When a defect pair of a Mn-on-Ga substitution and a Mg-on-Ga substitution (MnGa–MgGa) in wurtzite GaN (charge -1, spin 2, about Cs symmetry, nucleus: Ga with 4 N at 1.92 to 1.95 Å, 3.21 Å from the atom with the most spin, mean of 2 alike) is calculated with r²SCAN on HSE06 geometries, the CQ(⁶⁹Ga) is -4.10 MHz and the net unpaired spin inside the atomic Voronoi polyhedron is 0.013 electrons. When Be on Ga's site next to Cl on O's site in β-Ga2O3 in C2/m (charge +1, spin 1/2, on the Ga site with 4 O at a mean 1.84 Å and the O site with 3 Ga at a mean 1.91 Å, about C1 symmetry, nucleus: Ga with 4 O at 1.82 to 1.88 Å, 3.27 Å from the atom with the most spin) is calculated with PBEsol on HSE06 geometries, the CQ(⁶⁹Ga) is 23.0 MHz and the net unpaired spin inside the atomic Voronoi polyhedron is -0.001 electrons.